gas-phase reaction CH3CH(CH3)NC(CH3)NC(CH3)CH3 → CH3C(CH3)NC(CH3)N + CH3CHCH3 | ωB97M(2)//PBE0-D3(BJ) (remark: not checked against measurements) | reaction enthalpy at 298 K 329.9 kJ mol⁻¹
an adlayer of PF3 on Si-terminated IrSi(011) (axes b < a < c), 1.57 nm² cell | r²SCAN+rVV10//rev-vdW-DF2 (remark: not checked against measurements) | average chemisorption or physisorption energy per adsorbate at 0.6 per nm², negative if bound -1.70 eV | average chemisorption or physisorption energy per adsorbate at 1.3 per nm², negative if bound -1.69 eV | average chemisorption or physisorption energy per adsorbate at 1.9 per nm², negative if bound -1.68 eV | average chemisorption or physisorption energy per adsorbate at 2.5 per nm², negative if bound -1.69 eV | average chemisorption or physisorption energy per adsorbate at 3.2 per nm², negative if bound -1.61 eV | average chemisorption or physisorption energy per adsorbate at 3.8 per nm², negative if bound -1.57 eV
tetragonal P42/nmc ZrO₂ with Si substituting 6.25% of the cations, Zr₃₀Si₂O₆₄ SQS supercell, one configuration, matched to the polar phase's (111) plane at +1% biaxial strain, own lowest-energy orientation | DFT-PBEsol (remark: not checked against measurements; the tetragonal cell is distorted, and is tetragonal only on average) | minimum pseudocubic lattice parameter 5.052 angstrom | intermediate pseudocubic lattice parameter 5.101 angstrom | long-axis lattice parameter of the pseudocubic cell 5.200 angstrom
gaseous TaF3(NH2), name: amidotrifluorotantalum | CCSD(T)//ωB97X-D3(BJ) (remark: not checked against measurements) | vertical ionization energy 7.87 eV | adiabatic ionization potential 6.78 eV | electron affinity (vertical) 0.47 eV | electron affinity (adiabatic) 1.61 eV | E(neutral) − E(anion) at the anion's equilibrium geometry 1.93 eV
Cu [Fm-3m], Co on Cu's site at the 1/2⟨110⟩ 60° dislocation, Burgers vector 1/2⟨110⟩, line along ⟨110⟩, glide plane (111), one defect per 7.6 Å of line | DFT-PBEsol | nearest-neighbor distance of Co in the bulk 2.5 angstrom | Löwdin charge of Co in the bulk -0.03 e | m_Hirshfeld(Co) in the bulk 1.04 μ_B
amorphous SiO₂ with a surface fluorine density of 4.1 nm⁻², intact adsorbed HfCl4, coverage = 0.69/nm2 | r²SCAN on r²SCAN+rVV10 geometries (remark: one small patch, and a learned potential made the glass; the surface is metastable, as it has a lower form) | ΔE_vac (adsorbate-covered minus adsorbate-free surface) 0.07 eV
aqueous [Ta(C2F3O2)(OH)4(H2O)], distorted octahedral, singlet, ligand bound by 1 carboxyl O; ligand, in any protonation state: trifluoroacetate | B3LYP-D4/C-PCM with no outer waters | harmonic frequency of the highest-energy normal mode 3828 cm-1
corundum (Al₂O₃), vacancy–Si complex (V_Al–Si_Al), charge 0, spin 1, about C1 symmetry, nucleus: Al with 6 O at 1.80 to 2.07 Å, 1.94 Å from the atom with the most spin, mean of 2 alike | PBEsol on HSE06 geometries (remark: the isotropic part lacks core polarization) | isotropic component of the aluminum-27 hyperfine interaction -7.07 MHz | axial hyperfine coupling constant b of ²⁷Al with A∥ = a + 2b 0.49 MHz